Simulation summary

| crystal | symmetry | system | functional | result |
|---|---|---|---|---|
| CoSb2S2O4F12 | P-1 | (010) surface, ending in F over F and S, from the bulk band edges | HSE06 | ionization potential 8.87 eV |
| CaLu2O4 | Pnma | (001) surface, ending in O over O and Ca, from the bulk band edges | HSE06 | electron affinity 1.33 eV |